Calculated properties

PBEsol run on ZnAl3 (C2/m), (010) surface, 8.4 Å film finished: γ_surf = 1.06 J/m^2